Computed values

Crystal & Symmetry & System & Method & Remark & Result \\
\hline
SrCo2GeN & Cmcm & (100) surface, outermost layer SrCo2GeN, subsurface SrCo2GeN & r2SCAN & - & moment within spheres of topmost atoms (Co) 1.34 μB \\
KSnPS4 & P21/c & Sb on Sn's site & r2SCAN with HSE06 band edges & - & zero phonon line (hole capture at charge 0) 1.63 eV; relaxation energy (hole capture at charge 0) 1.24 eV; mean phonon energy (hole capture at charge 0) 14 meV; lower bound on the Huang Rhys factor (hole capture at charge 0) 89.2; classical barrier to nonradiative capture (hole capture at charge 0) 0.03 eV \\
CsCa(N3)3·H2O & P-1 & Cs vacancy, in equilibrium with the phases into which the crystal would decompose & r2SCAN with HSE06 band edges & further charges may be stable & formation energy with Fermi level at valence band top (charge 0) 3.35 eV; formation energy with Fermi level at valence band top (charge -1) 4.91 eV \\
4H-SiC & P63mc & Cl on C's site next to interstitial H & r2SCAN & - & binding energy (positive if they attract) (Cl_C(+3) + H_i(-1) → Cl_C–H_i(+2)) 2.37 eV; binding energy (positive if they attract) (Cl_C(+2) + H_i(-1) → Cl_C–H_i(+1)) 1.91 eV; binding energy (positive if they attract) (Cl_C(+1) + H_i(-1) → Cl_C–H_i(0)) 1.53 eV; binding energy (positive if they attract) (Cl_C(0) + H_i(-1) → Cl_C–H_i(-1)) 1.04 eV \\
V2WO8 & Cm & fluorine on the oxygen site, on the 2a site, fractional coordinates 0.0, 0, 0.62 & r2SCAN with HSE06 band edges & further charges may be stable & emission width at 300 K (hole capture at charge 0) 0.55 eV \\
BaGe4O9 & P321 & fluorine on the oxygen site, 6g (0.11, 0.79, 0.69) & r2SCAN with HSE06 band edges & - & transition level above valence band (+1/-1) 3.88 eV; transition level below conduction band (+1/-1) 1.32 eV \\
celestine (SrSO4) & - & (100) surface, outermost layer O, subsurface Sr, from the bulk band edges & r2SCAN & - & electron affinity -0.72 eV \\
α-quartz SiO2 & - & copper in an interstitial position paired with nitrogen on the oxygen site & HSE06 & the host may rearrange around N_O–Cu_i(-2) & transition level above valence band (0/-2) 6.82 eV; transition level below conduction band (0/-2) 0.97 eV \\
clathrate-I Ba4Cu3Ge20 & - & (100) surface, outermost layer a half-occupied layer of Ge, subsurface 6 Ge and, on the other side, outermost layer a half-occupied layer of Ge, subsurface Ba3Cu2Ge4 & r2SCAN & - & mean surface energy 0.94 J/m²; mean tensile surface stress averaged over directions 0.2 N/m \\
ordered In0.5Al0.5Sb & P-4m2 & hydrogen in an interstitial position, in the growth limit that most favours this defect & r2SCAN+rVV10 with HSE06 band edges & - & formation energy with Fermi level in mid gap 1.67 eV \\
AmPd2Pt3 & P6/mmm & - & r2SCAN & - & volume 18.2 Å³ per atom \\
Ca3Ir3Zn & Cmcm & (100) surface, ending in Ca3Ir3Zn over Ca3Ir3Zn & r2SCAN & - & tensile surface stress averaged over directions 1.2 N/m \\
ZnAl10O16 & R3m & (11-20) surface, outermost layer a half-occupied layer of Al4O8, subsurface ZnAl6O8, from the bulk band edges & r2SCAN & - & electron affinity 2.05 eV \\
Tl2CuCl2F2 & Cmce & - & r2SCAN+rVV10 & - & energy above hull 4 meV/atom; cohesive energy 3.39 eV/atom; density 6.53 g/cm³; formation energy with spin-orbit coupling -1.445 eV/atom \\
Cs2Sn(NH2)6 & P-3 & - & r2SCAN+rVV10 & - & layer thickness between outermost nuclei 4.41 Å; layer strain when freed 0.4 %; layer spacing in the crystal 5.55 Å; shortest contact between layers 1.98 Å \\
NbNi4P16 & C2/c & (110) surface, ending in NiP2 over 2 P & r2SCAN & - & surface energy 0.84 J/m² \\